Q: What does harmonic transition-state theory on optB88-vdW//rev-vdW-DF2 give for the transformation of surface-bound Hf(NH3)F3 into surface-bound Hf(NH2)(HF)F2 on the hafnium/nitrogen-terminated (100) face of HfN (remark: the same calculation in rev-vdW-DF2 missed its lab check on barriers)?
A: The log10 of the rate constant of the forward reaction in s⁻¹ at 200 °C is -4.8, the log10 of the rate constant of the forward reaction in s⁻¹ at 300 °C is -1.7, the log10 of the rate constant of the forward reaction in s⁻¹ at 400 °C is 0.5 and the lg(k_rev/s⁻¹) at 300 °C is 12.1.

Task: estimate the harmonic transition-state theory on RPBE//rev-vdW-DF2 result for Co(CH2CHCH2)(CO)3* → Co(CO)3* + CH2CHCH2* over CoSi(100) terminated by Co and Si, CH2CHCH2 precoverage 2.6 nm⁻² (1.56 nm² cell) (remark: may be too fast, as any rise to the separated fragments isn't counted; the reactant is unbound in this method, so this means little).
Answer: log10 of the rate constant of the forward reaction in s⁻¹ at 200 °C 3.4, log10 of the rate constant of the forward reaction in s⁻¹ at 300 °C 5.3 and log10 of the rate constant of the forward reaction in s⁻¹ at 400 °C 6.6

Q: What does harmonic transition-state theory on rev-vdW-DF2 give for scission of surface-bound CNH2 into surface-bound NH2 and a carbon adatom on the Al termination of Ni2Al3(10-11) (remark: this method missed its lab check on barriers)?
A: The log10 of the rate constant of the forward reaction in s⁻¹ at 200 °C is 7.4, the log10 of the rate constant of the forward reaction in s⁻¹ at 300 °C is 8.4, the log10 of the rate constant of the forward reaction in s⁻¹ at 400 °C is 9.2 and the lg(k_rev/s⁻¹) at 300 °C, site-normalised, unit coverages is -5.4.

Task: estimate the harmonic transition-state theory on optB88-vdW//rev-vdW-DF2 result for adsorbed CH3C(CH2)NH2 → adsorbed CH3C(CH)NH2 + adsorbed H on θ-CuAl2(101) with Al/Cu termination (remark: the same calculation in rev-vdW-DF2 missed its lab check on barriers).
Answer: log10 of the rate constant of the forward reaction in s⁻¹ at 200 °C 1.7, log10 of the rate constant of the forward reaction in s⁻¹ at 300 °C 3.7, log10 of the rate constant of the forward reaction in s⁻¹ at 400 °C 5.2, lg(k_rev/s⁻¹) at 300 °C, site-normalised, unit coverages 3.4 and log10 of the reactive uptake coefficient per gas-surface collision at T = 300 °C -5.0

Q: What does harmonic transition-state theory on RPBE//rev-vdW-DF2 give for HCOOH(ads) → CHOH(ads) + O(ads) on Me-amd-precovered (3.1 nm⁻²) Ru(0001) (1.59 nm² cell, Me-amd: N,N'-dimethylacetamidinate) (remark: the reactant is unbound in this method, so this means little)?
A: The log10 of the rate constant of the forward reaction in s⁻¹ at 200 °C is -2.2, the log10 of the rate constant of the forward reaction in s⁻¹ at 300 °C is 0.2 and the log10 of the rate constant of the forward reaction in s⁻¹ at 400 °C is 1.9.

Task: estimate the harmonic transition-state theory on optB88-vdW//rev-vdW-DF2 result for the reaction Ni(CH2CHCH2)(Cp)* + H* → Ni(CH2CHCH2)* + CpH* on Ni-terminated δ-Ni2Si(100) (axes b < a < c) (remark: the same calculation in rev-vdW-DF2 missed its lab check on barriers; an adsorbate's ring lies on the surface, and has nearly left its metal).
Answer: common logarithm of the rate constant of the forward reaction in s⁻¹ per site, at 200 °C and unit coverages 5.6, common logarithm of the rate constant of the forward reaction in s⁻¹ per site, at 300 °C and unit coverages 6.9 and common logarithm of the rate constant of the forward reaction in s⁻¹ per site, at 400 °C and unit coverages 7.7

Task: estimate the harmonic transition-state theory on RPBE//rev-vdW-DF2 result for the reaction Mo(CH2CHCH2)Cp(CO)2* → MoCp(CO)2* + CH2CHCH2* on Mo(111) (remark: the barrier may be far too high, as the path may not begin at the reactant's lowest pose).
Answer: log10 of the rate constant of the forward reaction in s⁻¹ at 200 °C 3.5, log10 of the rate constant of the forward reaction in s⁻¹ at 300 °C 5.4, log10 of the rate constant of the forward reaction in s⁻¹ at 400 °C 6.9 and lg(k_rev/s⁻¹) at 300 °C, site-normalised, unit coverages -0.5

Q: What does harmonic transition-state theory on RPBE//rev-vdW-DF2 give for the surface step Al(Me-amd)(C2H5)* → Al(C2H5)* + Me-amd* on the Al/Ru-terminated RuAl(110) surface (Me-amd: N,N'-dimethylacetamidinate)?
A: The log10 of the rate constant of the forward reaction in s⁻¹ at 200 °C is 4.2, the log10 of the rate constant of the forward reaction in s⁻¹ at 300 °C is 5.4, the log10 of the rate constant of the forward reaction in s⁻¹ at 400 °C is 6.2 and the lg(k_rev/s⁻¹) at 300 °C, site-normalised, unit coverages is 3.8.

Q: What does harmonic transition-state theory on optB88-vdW//rev-vdW-DF2 give for 1,5-cyclooctadiene* + O* → cyclo[CH2CH2CHCHCH2CHCHCH]* + OH* over Rh(100) (cod: 1,5-cyclooctadiene) (remark: the same calculation in rev-vdW-DF2 missed its lab check on barriers; a lower path, on which other bonds change too, may exist)?
A: The common logarithm of the rate constant of the forward reaction in s⁻¹ per site, at 200 °C and unit coverages is 1.6, the common logarithm of the rate constant of the forward reaction in s⁻¹ per site, at 300 °C and unit coverages is 3.6, the common logarithm of the rate constant of the forward reaction in s⁻¹ per site, at 400 °C and unit coverages is 5.0 and the lg(k_rev/s⁻¹) at 300 °C, site-normalised, unit coverages is -0.7.

Q: What does harmonic transition-state theory on r2SCAN+rVV10//rev-vdW-DF2 give for the reaction AlH3(N(CH3)3)* → AlH3* + N(CH3)3* on Al/Ni-terminated NiAl(110) precovered with 1.2 iPr-amd per nm² (1.64 nm² cell, iPr-amd: N,N'-diisopropylacetamidinate) (remark: the same calculation in rev-vdW-DF2 missed its lab check on clean surfaces' barriers; only an estimate, as no saddle converged; may be too fast, as any rise to the separated fragments isn't counted)?
A: The log10 of the rate constant of the forward reaction in s⁻¹ at 200 °C is 5.6, the log10 of the rate constant of the forward reaction in s⁻¹ at 300 °C is 7.1, the log10 of the rate constant of the forward reaction in s⁻¹ at 400 °C is 8.2 and the log10 γ (reaction probability per gas-phase collision with the surface, no blocking by the layer, 300 °C) is 0.0.

Task: estimate the harmonic transition-state theory on rev-vdW-DF2 result for the reaction Ir(EtCp)(chd)* → Ir(chd)* + (EtCp)* on Ir(211) precovered with 5.5 H per nm² (1.82 nm² cell, chd: 1,3-cyclohexadiene) (remark: this method missed its lab check on clean surfaces' barriers; an adsorbate's ring lies on the surface, and has nearly left its metal; may be too fast, as any rise to the separated fragments isn't counted).
Answer: log10 of the rate constant of the forward reaction in s⁻¹ at 200 °C 11.4, log10 of the rate constant of the forward reaction in s⁻¹ at 300 °C 11.8 and log10 of the rate constant of the forward reaction in s⁻¹ at 400 °C 12.0

Q: What does harmonic transition-state theory on optB88-vdW//rev-vdW-DF2 give for the reaction SiHC(CH3)(NCH3)2* → Me-amd* + SiH* on Ni/Si-terminated NiSi(010) (axes b < a < c) (Me-amd: N,N'-dimethylacetamidinate) (remark: the same calculation in rev-vdW-DF2 missed its lab check on barriers)?
A: The log10 of the rate constant of the forward reaction in s⁻¹ at 200 °C is 9.7, the log10 of the rate constant of the forward reaction in s⁻¹ at 300 °C is 10.3, the log10 of the rate constant of the forward reaction in s⁻¹ at 400 °C is 10.8 and the lg(k_rev/s⁻¹) at 300 °C, site-normalised, unit coverages is 1.2.

Task: estimate the harmonic transition-state theory on rev-vdW-DF2 result for the reaction SiH3N(CH3)2* → SiH2N(CH3)2* + H* on Si-terminated TaSi2(10-12) precovered with 11.8 Si per nm² (1.53 nm² cell) (remark: this method missed its lab check on clean surfaces' barriers; the saddle has no imaginary mode on a rigid slab; may be too fast, as any rise to the separated fragments isn't counted).
Answer: log10 of the rate constant of the forward reaction in s⁻¹ at 200 °C 5.8, log10 of the rate constant of the forward reaction in s⁻¹ at 300 °C 6.8, log10 of the rate constant of the forward reaction in s⁻¹ at 400 °C 7.6 and log10 of the reactive uptake coefficient per gas-surface collision at T = 300 °C -2.1

Q: What does harmonic transition-state theory on optB88-vdW//rev-vdW-DF2 give for the reaction Pt(CH2CHCH2)2* → Pt(CH2CHCH2)* + CH2CHCH2* on Pt(111) (remark: the same calculation in rev-vdW-DF2 missed its lab check on barriers)?
A: The log10 of the rate constant of the forward reaction in s⁻¹ at 200 °C is 8.0, the log10 of the rate constant of the forward reaction in s⁻¹ at 300 °C is 9.0, the log10 of the rate constant of the forward reaction in s⁻¹ at 400 °C is 9.7, the lg(k_rev/s⁻¹) at 300 °C, site-normalised, unit coverages is 6.8 and the log10 of the reactive uptake coefficient per gas-surface collision at T = 300 °C is 0.0.

Q: What does harmonic transition-state theory on r2SCAN+rVV10//rev-vdW-DF2 give for the reaction Ti(N(CH3)2)2(Cp)* → Ti(N(CH3)2)(Cp)* + N(CH3)2* on Si/Ti-terminated C54-TiSi2(131) (axes a < b < c) (remark: the same calculation in rev-vdW-DF2 missed its lab check on barriers; no saddle was found on the path)?
A: The log10 of the rate constant of the forward reaction in s⁻¹ at 200 °C is 12.6, the log10 of the rate constant of the forward reaction in s⁻¹ at 300 °C is 13.0, the log10 of the rate constant of the forward reaction in s⁻¹ at 400 °C is 13.1 and the lg(k_rev/s⁻¹) at 300 °C, site-normalised, unit coverages is 6.3.

Q: What does harmonic transition-state theory on optB88-vdW//rev-vdW-DF2 give for the reaction SiI3CH3* → CH3* + SiI3* on Si-terminated Mo5Si3(110) (remark: the same calculation in rev-vdW-DF2 missed its lab check on barriers; only an estimate, as no saddle converged)?
A: The log10 of the rate constant of the forward reaction in s⁻¹ at 200 °C is 7.2, the log10 of the rate constant of the forward reaction in s⁻¹ at 300 °C is 8.1, the log10 of the rate constant of the forward reaction in s⁻¹ at 400 °C is 8.7, the lg(k_rev/s⁻¹) at 300 °C, site-normalised, unit coverages is 0.1 and the log10 of the reactive uptake coefficient per gas-surface collision at T = 300 °C is -1.7.

Q: What does harmonic transition-state theory on r2SCAN+rVV10//rev-vdW-DF2 give for the reaction SiBrI2* → SiI2* + Br* on Si-terminated HfSi(210) (axes b < c < a) (remark: the same calculation in rev-vdW-DF2 missed its lab check on barriers; the saddle is mainly another motion than the bond's breaking; further bonds break past the saddle)?
A: The log10 of the rate constant of the forward reaction in s⁻¹ at 200 °C is 11.6, the log10 of the rate constant of the forward reaction in s⁻¹ at 300 °C is 11.8, the log10 of the rate constant of the forward reaction in s⁻¹ at 400 °C is 11.9 and the lg(k_rev/s⁻¹) at 300 °C, site-normalised, unit coverages is 7.0.

Task: estimate the harmonic transition-state theory on RPBE//rev-vdW-DF2 result for the decomposition Si(CH3)2* → SiCH3* + CH3* on CuAl(001) in its η2 phase (Al/Cu-terminated, axes b < c < a).
Answer: log10 of the rate constant of the forward reaction in s⁻¹ at 200 °C 3.0, log10 of the rate constant of the forward reaction in s⁻¹ at 300 °C 4.7, log10 of the rate constant of the forward reaction in s⁻¹ at 400 °C 5.9 and lg(k_rev/s⁻¹) at 300 °C, site-normalised, unit coverages 0.4

Q: What does harmonic transition-state theory on r2SCAN+rVV10//rev-vdW-DF2 give for the reaction CH2CH* → CH2C* + H* on Si/Ti-terminated Ti5Si3(0001) (remark: the same calculation in rev-vdW-DF2 missed its lab check on barriers; run without spin, with rev-vdW-DF2's change with spin added; the program warned about an electronic state)?
A: The log10 of the rate constant of the forward reaction in s⁻¹ at 200 °C is 5.1, the log10 of the rate constant of the forward reaction in s⁻¹ at 300 °C is 6.6 and the log10 of the rate constant of the forward reaction in s⁻¹ at 400 °C is 7.6.

Q: What does harmonic transition-state theory on optB88-vdW//rev-vdW-DF2 give for the reaction AlH(Cp)* → AlH* + (Cp)* on Al/Co-terminated CoAl(110) (remark: the same calculation in rev-vdW-DF2 missed its lab check on barriers; an adsorbate's ring lies on the surface, and has nearly left its metal)?
A: The log10 of the rate constant of the forward reaction in s⁻¹ at 200 °C is 6.6, the log10 of the rate constant of the forward reaction in s⁻¹ at 300 °C is 7.8 and the log10 of the rate constant of the forward reaction in s⁻¹ at 400 °C is 8.7.

Q: What does harmonic transition-state theory on optB88-vdW//rev-vdW-DF2 give for the reaction cyclo[CH2CH2CH2CH2CH2]* → cyclo[CH2CH2CH2CH2CH]* + H* on Al-terminated D023-ZrAl3(110) (remark: the same calculation in rev-vdW-DF2 missed its lab check on barriers)?
A: The log10 of the rate constant of the forward reaction in s⁻¹ at 200 °C is -0.9, the log10 of the rate constant of the forward reaction in s⁻¹ at 300 °C is 1.3, the log10 of the rate constant of the forward reaction in s⁻¹ at 400 °C is 2.9, the lg(k_rev/s⁻¹) at 300 °C, site-normalised, unit coverages is 2.8 and the log10 of the reactive uptake coefficient per gas-surface collision at T = 300 °C is -10.3.

Q: What does harmonic transition-state theory on RPBE//rev-vdW-DF2 give for the reaction Si3H8* → SiH3SiHSiH3* + H* on Si-terminated Mo3Si(110) precovered with 5.9 I per nm² (1.35 nm² cell) (remark: it may split as it lands; the layer rearranges into a higher form than its reference, and a lower one may exist; the reactant is unbound in this method, so this means little)?
A: The log10 of the rate constant of the forward reaction in s⁻¹ at 200 °C is -12.1, the log10 of the rate constant of the forward reaction in s⁻¹ at 300 °C is -8.3 and the log10 of the rate constant of the forward reaction in s⁻¹ at 400 °C is -5.6.

Task: estimate the harmonic transition-state theory on RPBE//rev-vdW-DF2 result for the reaction Mo((CH3)3CN)(N(CH3)2)* → Mo(N(CH3)2)* + (CH3)3CN* on Mo/Si-terminated tetragonal MoSi2(110) (remark: no saddle, and the path may rise further).
Answer: log10 of the rate constant of the forward reaction in s⁻¹ at 200 °C -0.3, log10 of the rate constant of the forward reaction in s⁻¹ at 300 °C 2.0, log10 of the rate constant of the forward reaction in s⁻¹ at 400 °C 3.6 and lg(k_rev/s⁻¹) at 300 °C, site-normalised, unit coverages 2.3

Task: estimate the harmonic transition-state theory on optB88-vdW//rev-vdW-DF2 result for the dissociation of adsorbed CH2C(C)NH2 into adsorbed CHC(C)NH2 and H on the Co/Si-terminated CoSi2(110) surface (remark: the same calculation in rev-vdW-DF2 missed its lab check on barriers).
Answer: log10 of the rate constant of the forward reaction in s⁻¹ at 200 °C 9.9, log10 of the rate constant of the forward reaction in s⁻¹ at 300 °C 10.6, log10 of the rate constant of the forward reaction in s⁻¹ at 400 °C 11.2 and lg(k_rev/s⁻¹) at 300 °C, site-normalised, unit coverages 9.6